[r2SCAN molecular dynamics] Si(100)-2×1 fully covered by Cl-Si-Si-Cl dimers, one impact of a neutral 35 eV Ar atom, incident along the normal, aimed at a point 0.1 Å from the highest atom, which is Cl, on a line that passes 0.10 Å from Cl 1.9 Å above the top and 0.67 Å from Si at the top, slab at 0 K, depths below the host's highest atom, negative above it (remark: one trajectory, not a mean): ΔE_pot(t = 1 fs) = -0.01 eV, ΔE_pot(t = 6 fs) = 0.07 eV, ΔE_pot(t = 11 fs) = 1.07 eV, ΔE_pot(t = 16.2 fs) = 7.46 eV, ΔE_pot(t = 21.4 fs) = 18.80 eV, ΔE_pot(t = 26 fs) = 14.73 eV